Computed values

Within DFT (r2SCAN), NbZr4Ge3(101) surface (space group I4/mcm, no. 140) is found to have a surface energy per unit area of 1.9 J m-2.
Within RPBE, In3Ni2 (space group P-3m1, no. 164) (slab: large) is found to have a DFT-RPBE adsorption energy E_ads of H of -0.22 eV.
Within DFT (r2SCAN), TiHf2O6 (space group P2_1/c, no. 14) is found to have an energy of the self-trapped electron level below the conduction band edge of 0.84 eV, a stabilization energy due to electron self-trapping of 0.29 eV and a small electron polaron binding energy on a metal or metalloid site of 0.29 eV.
Within DFT (r2SCAN), Zr4Mg3N7(201) surface (space group C2/m, no. 12) is found to have an electron work function of 1.9 eV.